crystal & theory & remark & theoretical Tauc bandgap E$_g$ [eV] & refractive index at 633 nm \\
\hline
a-Al$_{0.94}$Si$_{0.06}$O$_{1.53}$ & r²SCAN with HSE06's shift & a learned potential made the glass & 5.62 & 1.676 \\